DFT results

According to r²SCAN, ZrSnSi2O8 (I-4) (+3% biaxial strain in the (001) plane, other dimensions held) (remark: doubtful) has a hole mass (harmonic mean over directions) of 1.728 m_e. According to optB88-vdW, ZrNbSiGe (Pmmm) has a density of states within about 0.2 eV of the Fermi level of 0.584 states/eV per atom and a mean Fermi velocity of 5.192 10⁵ m/s. At the PBEsol level, Nb2MoO8 (Cmm2) shows an electron effective mass of 1.24 m_e. According to PBEsol, orthorhombic perovskite SrRuO3 has a longest distance from Ru to its first shell of neighbours of 1.982 Å.